{"compound": "MoZrS4", "space_group": "Pmmn", "system": "uniaxial [100] strain of +3.6%, laterally clamped", "method": "r2SCAN+D3(BJ)", "remark": "without LO-TO splitting", "highest optical phonon frequency at Γ [1/cm]": 382}
{"compound": "ordered Mg0.75Zn0.25S0.25Te0.75", "space_group": "R3m", "method": "DFT-r2SCAN", "lowest zone-center optical phonon frequency (negative if imaginary) [1/cm]": 61.61, "ε_∞ (isotropic average)": 5.319, "n_avg (long-wavelength limit, mean over directions)": 2.306, "birefringence (n_e − n_o)": -0.038}
{"compound": "Ag4Au3", "space_group": "Immm", "system": "+1.2% [010] uniaxial strain", "method": "HSEsol", "calculated electronic band gap [eV]": 0.00}
{"compound": "Ag2CdGeS4", "space_group": "I-42m", "system": "-2% uniaxial strain along [100]", "method": "DFT-PBEsol", "cell volume per atom [Å³ per atom]": 22.2}